DFT results

Compound, Space group, System, Theory, Remark, Result
Zr2TiCu, -, "(110) film, about 11 Å thick, with gold in place of the outermost copper", r2SCAN-L, -, density of states within about 0.2 eV of the Fermi level 1.120 states/eV per atom
Pd7Ni5, -, "(100) film, about 11 Å thick, with Cu for the outermost Ni", GGA-PBEsol, -, density of states within about 0.2 eV of the Fermi level 1.526 states/eV per atom; spin polarisation near the Fermi level -65.90 %; largest spin moment on one atom 0.862 μB
Mg2LaAu4Zn, R-3m, "(11-20) surface, 9.0 Å film", r²SCAN, -, density of states within about 0.2 eV of the Fermi level 0.546 states/eV per atom
monoclinic Ba8AuIn2, #12, "(001)-oriented surface, slab thickness = 22.7 Å", HSE, -, density of states within about 0.2 eV of the Fermi level 0.814 states/eV per atom
tetragonal MoPt3, #139, "(100)-oriented surface, slab thickness = 7.7 Å", DFT-LDA, -, density of states within about 0.2 eV of the Fermi level 0.843 states/eV per atom
ZnSn2Bi, R3m, -, HSE, -, density of states within about 0.2 eV of the Fermi level 0.357 states/eV per atom; mean Fermi velocity 9.955 10⁵ m/s
Sc4PdIn3, -, "(110) film, approximately 9 Å thick, indexed in the ordered unit cell, with Ga on the outermost In sites", r²SCAN, -, density of states within about 0.2 eV of the Fermi level 0.726 states/eV per atom
tetragonal FeCoPd2, #139, "(100)-oriented surface, slab thickness = 3.7 Å", HSE, "doubtful: the cells may be in different spin or electronic states, so their differences needn't come from the stated change", density of states within about 0.2 eV of the Fermi level 0.312 states/eV per atom; spin polarisation near the Fermi level -19.68 %
orthorhombic Sc2IrCoGa4, #38, "(010)-oriented surface, slab thickness = 4.1 Å", HSE, -, density of states within about 0.2 eV of the Fermi level 0.631 states/eV per atom
TiVCrMn, F-43m, -, r²SCAN, -, density of states within about 0.2 eV of the Fermi level 1.096 states/eV per atom; mean Fermi velocity 3.817 10⁵ m/s
FePd5Cu6, Immm, "(001) surface, 17.2 Å film", GAM, -, density of states within about 0.2 eV of the Fermi level 0.599 states/eV per atom; spin polarisation near the Fermi level -48.49 %; largest spin moment on one atom 3.287 μB
YCo2Si2, I4/mmm, "(100) surface, 7.7 Å film", DFT-LDA, -, density of states within about 0.2 eV of the Fermi level 0.833 states/eV per atom